Calculated properties

According to r2SCAN and r2SCAN+rVV10, CsErSiS₄ [P2₁2₁2₁] has a largest Pockels coefficient of 0.70 pm/V, a largest n3r of 6.10 pm/V and a largest n3r over the permittivity along the field of 0.65 pm/V.
According to r2SCAN and r2SCAN+rVV10, La₃AsS₆ [Cmc2₁] has a largest Pockels coefficient of 14.3 pm/V, a largest n3r of 223 pm/V and a largest n3r over the permittivity along the field of 16.8 pm/V.
According to DFT-r2SCAN, CaTi₂O₂(PO₄)₂ [Fdd2] has a largest Pockels coefficient of 20.3 pm/V, a largest n3r of 163 pm/V and a largest n3r over the permittivity along the field of 8.35 pm/V.
At the DFT-r2SCAN level, CaAl2Si2O8 [P21] shows a largest Pockels coefficient of 0.54 pm/V, a largest n3r of 2.16 pm/V and a largest n3r over the permittivity along the field of 0.31 pm/V.
According to DFT-r2SCAN, Fe₂Se₃S [Pm] has a largest Pockels coefficient of 1.07 pm/V, a largest n3r of 96.3 pm/V and a largest n3r over the permittivity along the field of 3.69 pm/V.
According to DFT-r2SCAN, K5ThF9 [Cmc21] has a largest Pockels coefficient of 0.49 pm/V, a largest n3r of 1.43 pm/V and a largest n3r over the permittivity along the field of 0.12 pm/V.
At the r2SCAN and r2SCAN+rVV10 level, lead(II) oxide [Pmn2₁] shows a largest Pockels coefficient of 18.8 pm/V, a largest n3r of 333 pm/V and a largest n3r over the permittivity along the field of 9.53 pm/V.
According to DFT-r2SCAN, Sr₂LaF₇ [P3m1] has a largest Pockels coefficient of 1.44 pm/V, a largest n3r of 5.51 pm/V and a largest n3r over the permittivity along the field of 0.48 pm/V.
Measurements on Zn4B6O13 (I-43m) find a refractive index of 1.7464 (at 589 nm). At the DFT-r2SCAN level, Zn₄B₆O₁₃ [I4̄3m] shows a largest Pockels coefficient of 0.15 pm/V, a largest n3r of 0.81 pm/V, a largest n3r over the permittivity along the field of 0.11 pm/V and a refractive index of 1.764.
According to DFT-r2SCAN, Hf3GeO8 [P-43m] has a largest Pockels coefficient of 1.74 pm/V, a largest n3r of 17.1 pm/V, a largest n3r over the permittivity along the field of 0.87 pm/V and a refractive index of 2.14.
According to r2SCAN and r2SCAN+rVV10, HgCd₃Te₄ [I4̄2m] has a largest Pockels coefficient of 10.3 pm/V, a largest n3r of 264 pm/V and a largest n3r over the permittivity along the field of 20.4 pm/V.
According to DFT-r2SCAN, Lu₄Zr₃O₁₂ [P1] has a largest Pockels coefficient of 2.39 pm/V, a largest n3r of 21.9 pm/V and a largest n3r over the permittivity along the field of 0.96 pm/V.
At the DFT-r2SCAN level, tellurium dioxide [C2] shows a largest Pockels coefficient of 16.1 pm/V, a largest n3r of 154 pm/V and a largest n3r over the permittivity along the field of 10.0 pm/V.
According to DFT-r2SCAN, GaAl₂N₃ [Cm] has a largest Pockels coefficient of 1.65 pm/V, a largest n3r of 16.7 pm/V and a largest n3r over the permittivity along the field of 1.76 pm/V.
According to DFT-r2SCAN, MgSc₂HfO₆ [R3] has a largest Pockels coefficient of 2.86 pm/V, a largest n3r of 24.0 pm/V and a largest n3r over the permittivity along the field of 1.45 pm/V.
According to DFT-r2SCAN, orthorhombic copper zinc silicon selenide has a largest Pockels coefficient of 2.94 pm/V, a largest n3r of 69.8 pm/V and a largest n3r over the permittivity along the field of 6.72 pm/V.
According to DFT-r2SCAN, α-calcium borohydride [Fddd] has a largest Pockels coefficient of 0.00 pm/V, a largest n3r of 0.00 pm/V and a largest n3r over the permittivity along the field of 0.00 pm/V.
At the DFT-r2SCAN level, LaYV2O8 [I-4m2] shows a largest Pockels coefficient of 0.74 pm/V, a largest n3r of 5.26 pm/V and a largest n3r over the permittivity along the field of 0.38 pm/V.
At the DFT-r2SCAN level, Hf₂ZrPt₄Sb₄ [I4̄2m] shows a largest Pockels coefficient of 2.45 pm/V, a largest n3r of 151 pm/V and a largest n3r over the permittivity along the field of 8.30 pm/V.
At the DFT-r2SCAN level, Zn₅In₂S₈ [I4̄m2] shows a largest Pockels coefficient of 3.48 pm/V, a largest n3r of 45.6 pm/V and a largest n3r over the permittivity along the field of 4.85 pm/V.
At the DFT-r2SCAN level, BiGeF5 [P1] shows a largest Pockels coefficient of 11.3 pm/V, a largest n3r of 56.1 pm/V and a largest n3r over the permittivity along the field of 4.98 pm/V.
According to DFT-r2SCAN, SrLa₃MgAlO₈ [Amm2] has a largest Pockels coefficient of 3.78 pm/V, a largest n3r of 33.5 pm/V and a largest n3r over the permittivity along the field of 0.92 pm/V.
According to DFT-r2SCAN, STGS [P321] has a largest Pockels coefficient of 0.52 pm/V, a largest n3r of 2.97 pm/V and a largest n3r over the permittivity along the field of 0.26 pm/V.
According to DFT-r2SCAN, chalcopyrite BeSnN₂ has a largest Pockels coefficient of 1.30 pm/V, a largest n3r of 19.6 pm/V and a largest n3r over the permittivity along the field of 1.72 pm/V.
At the DFT-r2SCAN level, HZO [I4₁md] shows a largest Pockels coefficient of 0.07 pm/V, a largest n3r of 0.73 pm/V and a largest n3r over the permittivity along the field of 0.02 pm/V.
According to DFT-r2SCAN, MgSc₂SnO₆ [R3] has a largest Pockels coefficient of 4.36 pm/V, a largest n3r of 32.8 pm/V and a largest n3r over the permittivity along the field of 2.21 pm/V.
At the DFT-r2SCAN level, Y₃GaO₆ [Cmc2₁] shows a largest Pockels coefficient of 1.77 pm/V, a largest n3r of 13.8 pm/V and a largest n3r over the permittivity along the field of 1.03 pm/V.
At the r2SCAN and r2SCAN+rVV10 level, CaAg₂SnS₄ [I4̄2m] shows a largest Pockels coefficient of 4.22 pm/V, a largest n3r of 57.3 pm/V and a largest n3r over the permittivity along the field of 6.69 pm/V.
According to DFT-r2SCAN, CaAgScF₆ [P4₂nm] has a largest Pockels coefficient of 0.46 pm/V, a largest n3r of 1.66 pm/V and a largest n3r over the permittivity along the field of 0.26 pm/V.
According to DFT-r2SCAN, Ca2BiVO6 [Cmc21] has a largest Pockels coefficient of 2.23 pm/V, a largest n3r of 15.3 pm/V and a largest n3r over the permittivity along the field of 0.97 pm/V.
At the DFT-r2SCAN level, praseodymium formate [R3m] shows a largest Pockels coefficient of 3.74 pm/V, a largest n3r of 18.6 pm/V and a largest n3r over the permittivity along the field of 2.58 pm/V.
According to DFT-r2SCAN, Ba5(BO3)3Cl [C2221] has a largest Pockels coefficient of 0.14 pm/V, a largest n3r of 0.75 pm/V and a largest n3r over the permittivity along the field of 0.07 pm/V.